First-principles data

crystal & symmetry & theory & result \\
\hline
TaBe$_{4}$C$_{3}$ & R$\bar{3}$m & r2SCAN & density 6.65 g/cm³; energy above competing phases 16 meV/atom; cohesive energy 6.12 eV/atom; states at Fermi level 0.09 per eV per atom \\
Mn7Sb2S10 & C2 & r2SCAN+rVV10 & density 3.77 g/cm³; energy above competing phases 29 meV/atom; cohesive energy 4.06 eV/atom \\
BaMgSnS$_{4}$ & Ama2 & r2SCAN+rVV10 & density 3.54 g/cm³; energy above competing phases 22 meV/atom; cohesive energy 4.27 eV/atom \\
Mn4Co2GaSi & C2 & r2SCAN & density 7.07 g/cm³; cohesive energy 3.92 eV/atom; states at Fermi level 0.41 per eV per atom \\